Computed values

When zinc impurity at the CSL Σ3 (112)[1-10] symmetric tilt boundary in face-centred cubic copper (one solute atom per 0.63 nm²) is calculated with PBEsol (remark: the same calculation in r2SCAN missed its lab check), the E_seg at the most favorable segregation site, relative to a substitutional site in bulk Cu (negative if bound) is -0.07 eV. When interfacial Al in the Cu(111)/N-TaN(0001) coincidence interface (N-terminated TaN, WC structure type) (one solute atom per 0.66 nm², matched at 4:3 surface cells, rotated by 30°, TaN strained by -0.6% and -0.6%) is calculated with PBEsol (remark: not checked against measurements; an idealized interface, with no sites tried inside the TaN), the E_seg at the most favorable segregation site, relative to a substitutional site in bulk Cu (negative if bound) is -0.69 eV. When Si at the coincidence interface of Cu(111) with Si-terminated 3C-SiC(111) (one solute atom per 0.72 nm², matched at 13:9 surface cells, rotated by 13.9°, SiC strained by -1.4% and -1.4%) is calculated with RPBE (remark: not checked against measurements; an idealized interface, with no sites tried inside the SiC), the E_seg at the most favorable segregation site, relative to a substitutional site in bulk Cu (negative if bound) is -0.33 eV. When Ag at the coincidence interface of Cu(111) with Al-terminated α-Al2O3(0001) (substituting for Cu 1.4 Å from the interface plane, one solute atom per 0.72 nm², matched at 13:4 surface cells, rotated by 13.9°, Al2O3 strained by -4.2% and -4.2%) is calculated with r2SCAN (remark: not checked against measurements; an idealized interface, with no sites tried inside the Al2O3; the cell's two interfaces act on each other across the thin layer), the E_seg relative to a substitutional site in bulk Cu (negative if bound) is -0.43 eV. When Ni at the coincidence interface of Cu(111) with Ti-terminated TiN(111) (substituting for Cu 1.1 Å from the interface plane, one solute atom per 0.66 nm², matched at 4:3 surface cells, rotated by 30°, TiN strained by -2.4% and -2.4%) is calculated with r2SCAN (remark: not checked against measurements; an idealized interface, with no sites tried inside the TiN), the E_seg relative to a substitutional site in bulk Cu (negative if bound) is -0.14 eV. When Cl at the coincidence interface of Cu(111) with O-terminated α-quartz SiO2(0001) (one solute atom per 0.66 nm², matched at 4:1 surface cells, rotated by 0°, SiO2 strained by 2.8% and 2.8%) is calculated with r2SCAN (remark: not checked against measurements; an idealized interface, with no sites tried inside the SiO2), the E_seg at the most favorable segregation site, relative to a substitutional site in bulk Cu (negative if bound) is -2.21 eV. We ran r2SCAN+rVV10 on S at the coherently matched interface of an h-BN bilayer with Cu(111) (one solute atom per 0.66 nm², matched at 1:1 surface cells, rotated by 0°, BN strained by 0.7% and 0.7%) (remark: not checked against measurements; an idealized interface, with no sites tried inside the BN) and found that its E_seg at the most favorable segregation site, relative to a substitutional site in bulk Cu (negative if bound) is -1.53 eV. We ran r2SCAN on Hf segregated to the coincidence interface between Cu(111) and Ru(0001) (substituting for Cu 3.2 Å from the interface plane, one solute atom per 0.72 nm², matched at 13:12 surface cells, rotated by 16.1°, Ru strained by -2.7% and -2.7%) (remark: not checked against measurements; an idealized interface, with no sites tried inside the Ru) and found that its E_seg relative to a substitutional site in bulk Cu (negative if bound) is -0.21 eV. We ran r2SCAN on the Cl atom at the Cu/Ta2N coincidence interface with Cu(111) parallel to Ta-terminated trigonal Ta2N(0001) (substituting for Cu 1.0 Å from the interface plane, one solute atom per 0.72 nm², matched at 13:9 surface cells, rotated by 13.9°, Ta2N strained by -1.2% and -1.2%) (remark: not checked against measurements; an idealized interface, with no sites tried inside the Ta2N) and found that its E_seg relative to a substitutional site in bulk Cu (negative if bound) is -0.10 eV. When Mn at the coincidence interface of Cu(111) with two sheets of graphene (substituting on the most open Cu site, one solute atom per 0.66 nm², matched at 12:13 surface cells, rotated by 16.1°, graphene strained by -1.5% and -1.5%) is calculated with r2SCAN+rVV10 (remark: not checked against measurements; an idealized interface, with no sites tried inside the graphene), the E_seg relative to a substitutional site in bulk Cu (negative if bound) is -0.08 eV. We ran PBEsol on Pt at the coincidence interface of Cu(111) with bcc Ta(110) (one solute atom per 0.78 nm², matched at 14:10 surface cells, rotated by 10.2°, Ta strained by 3.1% and -2.7%) (remark: not checked against measurements; an idealized interface, with no sites tried inside the Ta) and found that its E_seg at the most favorable segregation site, relative to a substitutional site in bulk Cu (negative if bound) is -0.73 eV. When In at the Cu/β-Si3N4 coincidence phase boundary, (111) plane of Cu against (0001) plane of β-Si3N4 (most stable interstitial site, one solute atom per 0.50 nm², matched at 9:1 surface cells, rotated by 0°, Si3N4 strained by -0.3% and -0.3%) is calculated with r2SCAN (remark: not checked against measurements; an idealized interface, with no sites tried inside the Si3N4), the E_seg relative to a substitutional site in bulk Cu (negative if bound) is 1.43 eV.